tantalum niobium carbide TaNbC₂ [P6̄m2, hexagonal], neutral V_Nb defect, cell size N_atoms = 32
functional: SCAN
remark: doubtful
density of electronic states g(E) within roughly 0.4 eV on either side of the Fermi level: 0.332 states/eV per atom

AlSb, neutral Sb vacancy in a sheet, 36-atom cell
functional: DFT-PBEsol
density of electronic states g(E) within roughly 0.4 eV on either side of the Fermi level: 0.462 states/eV per atom

GeSi2C2Sn [P3m1]
functional: DFT-PBE
density of electronic states g(E) within roughly 0.4 eV on either side of the Fermi level: 0.120 states/eV per atom

TiRu intermetallic [R3̄m, rhombohedral]
functional: DFT-PBE
density of electronic states g(E) within roughly 0.4 eV on either side of the Fermi level: 0.284 states/eV per atom

HfSnS4, Cl substituting for S (next to 2 Hf and 1 Sn) in a sheet, 12.5% Cl
functional: DFT-PBE
density of electronic states g(E) within roughly 0.4 eV on either side of the Fermi level: 0.160 states/eV per atom

hafnium zirconium titanium silicide HfZrTi₂Si₈ [Cm, monoclinic]
functional: DFT-PBE
density of electronic states g(E) within roughly 0.4 eV on either side of the Fermi level: 0.270 states/eV per atom

silver indium tin antimonide Ag₄In₂SnSb [Pmm2, orthorhombic]
functional: r2SCAN+rVV10
density of electronic states g(E) within roughly 0.4 eV on either side of the Fermi level: 0.358 states/eV per atom

Ta₄CN [P3̄m1, trigonal], neutral V_N defect, cell size N_atoms = 24
functional: optB88-vdW
density of electronic states g(E) within roughly 0.4 eV on either side of the Fermi level: 0.521 states/eV per atom

TaMoAs4 [P1]
functional: DFT-r2SCAN
density of electronic states g(E) within roughly 0.4 eV on either side of the Fermi level: 0.401 states/eV per atom

InGaSe2 [P4/mmm], P substituting for Se (next to 4 Ga and 2 In), 1 in 16
functional: DFT-PBE
density of electronic states g(E) within roughly 0.4 eV on either side of the Fermi level: 0.389 states/eV per atom

cubic Laves phase NaAu₂, Pt_Au defect, doped with 6.25% platinum
functional: RPBE
remark: doubtful
density of electronic states g(E) within roughly 0.4 eV on either side of the Fermi level: 0.268 states/eV per atom

vanadium sulfide VS₂ [P3̄m1, trigonal], Sb_S defect, doped with 5.56% antimony
functional: r2SCAN+rVV10
density of electronic states g(E) within roughly 0.4 eV on either side of the Fermi level: 0.575 states/eV per atom